[PBEsol on HSE06 geometries] Si(001)/nitrided SiO2/HfO2 stack, model's 10 Si atoms bonded to two O and two Si in the Si in a stack (remark: atoms' shifts narrowly missed their lab check; one small model of the interface; the frozen core made Si's shifts 12% too large in test molecules): mean initial-state Si 2p binding energy shift relative to the average in the Si interior = 0.89 eV, lowest initial-state contribution to the Si 2p chemical shift from the mean peak position inside the silicon = 0.53 eV, highest Si 2p core-level binding-energy shift without final-state effects, measured from the mean line inside the silicon = 1.19 eV
[PBEsol on r²SCAN geometries] Mo(110)/a-SiO2/Mo(110) MIM structure with 1.8 added oxygen atoms per nm², model's 38 Si atoms bonded to four O in the amorphous SiO2 in a stack (remark: atoms' shifts narrowly missed their lab check; one small model of the interface; the stack has a lower, rebuilt form; the shift's zero is unsure by a few tenths of an eV; the frozen core made Si's shifts 12% too large in test molecules): average initial-state Si 2p core-level shift relative to the mean line in amorphous SiO2 3 to 5.5 Å from the metal = 0.03 eV, min. initial-state Si 2p BE shift vs. the mean BE in a-SiO2, 3–5.5 Å from the metal = -0.33 eV, highest initial-state Si 2p chemical shift referenced to the mean peak position in amorphous SiO2 between 3 and 5.5 Å from the metal = 0.52 eV
[PBEsol on HSE06 geometries] HfO2/SiO2/Si0.5Ge0.5(001) (channel strained to Si), model's 4 Si atoms bonded to two O, one Ge and one Si in the Si0.5Ge0.5 in a stack (remark: atoms' shifts narrowly missed their lab check; one small model of the interface; the alloy is an ordered stand-in; the frozen core made Si's shifts 12% too large in test molecules): ⟨ΔEB⟩ of Si 2p (initial state, zero at the mean line inside the Si0.5Ge0.5) = 0.83 eV, initial-state Si 2p XPS shift (minimum, referenced to the average peak position inside the Si0.5Ge0.5) = 0.63 eV, highest initial-state contribution to the Si 2p XPS shift from the mean line inside the Si0.5Ge0.5 = 1.13 eV
[PBEsol on HSE06 geometries] Si(001)–Si4O5N2 interface, model's 15 Si atoms bonded to three O and one N in the amorphous Si4O5N2 in a stack (remark: atoms' shifts narrowly missed their lab check; one small model of the interface; the frozen core made Si's shifts 12% too large in test molecules; includes this model's interface dipole): mean initial-state Si 2p binding energy shift relative to the average in the Si interior = 1.46 eV, lowest initial-state contribution to the Si 2p chemical shift from the mean peak position inside the silicon = 1.10 eV, highest Si 2p core-level binding-energy shift without final-state effects, measured from the mean line inside the silicon = 2.07 eV
[PBEsol on HSE06 geometries] film of ZrO2 on SiO2-covered Si(001), model's 13 Si atoms bonded to four O in the amorphous SiO2 on the channel's lower face in a stack (remark: atoms' shifts narrowly missed their lab check; one small model of the interface; the frozen core made Si's shifts 12% too large in test molecules; includes this model's interface dipole): mean initial-state Si 2p binding energy shift relative to the average in the Si interior = 1.53 eV, lowest initial-state contribution to the Si 2p chemical shift from the mean peak position inside the silicon = 0.79 eV, highest Si 2p core-level binding-energy shift without final-state effects, measured from the mean line inside the silicon = 2.31 eV
[PBEsol on HSE06 geometries] amorphous La2O3 on amorphous SiO2, model's 35 Si atoms bonded to four O in the amorphous SiO2 in a stack (remark: atoms' shifts narrowly missed their lab check; one small model of the interface; the frozen core made Si's shifts 12% too large in test molecules): average initial-state Si 2p core-level shift relative to the mean binding energy inside the amorphous SiO2 = -0.34 eV, minimum initial-state ΔBE(Si 2p) vs. mean line in the a-SiO2 interior = -1.67 eV, maximum Si 2p binding-energy shift in the initial-state approximation, referenced to the mean in the amorphous SiO2 interior = 0.29 eV
[PBEsol on HSE06 geometries] SiO2 on the polar faces of 4H-SiC (model 4), model's 6 Si atoms bonded to three O and one C in the amorphous SiO2 in a stack (remark: atoms' shifts narrowly missed their lab check; one small model of the interface; the frozen core made Si's shifts 12% too large in test molecules; includes this model's interface dipole): mean initial-state Si 2p binding-energy shift (relative to the mean line inside the 4H-SiC) = 0.92 eV, lowest initial-state Si 2p binding-energy shift (relative to the mean line inside the 4H-SiC) = 0.69 eV, highest initial-state Si 2p binding-energy shift (relative to the mean line inside the 4H-SiC) = 1.15 eV
[PBEsol on HSE06 geometries] SiO2/Si0.5Ge0.5(001) strained to Si, model's 3 Si atoms bonded to two Si, one Ge and one H in the Si0.5Ge0.5 in a stack (remark: atoms' shifts narrowly missed their lab check; one small model of the interface; the alloy is an ordered stand-in; the frozen core made Si's shifts 12% too large in test molecules): ⟨ΔEB⟩ of Si 2p (initial state, zero at the mean line inside the Si0.5Ge0.5) = -0.33 eV, initial-state Si 2p XPS shift (minimum, referenced to the average peak position inside the Si0.5Ge0.5) = -0.48 eV, highest initial-state contribution to the Si 2p XPS shift from the mean line inside the Si0.5Ge0.5 = -0.14 eV
[PBEsol on HSE06 geometries] nitrided SiO2 on Si0.75Ge0.25(110) strained to Si, model's 31 Si atoms bonded to three Si and one Ge in the Si0.75Ge0.25 in a stack (remark: atoms' shifts narrowly missed their lab check; one small model of the interface; the frozen core made Si's shifts 12% too large in test molecules): ⟨ΔEB⟩ of Si 2p (initial state, zero at the mean line inside the Si0.75Ge0.25) = -0.01 eV, initial-state Si 2p XPS shift (minimum, referenced to the average peak position inside the Si0.75Ge0.25) = -0.19 eV, highest initial-state contribution to the Si 2p XPS shift from the mean line inside the Si0.75Ge0.25 = 0.15 eV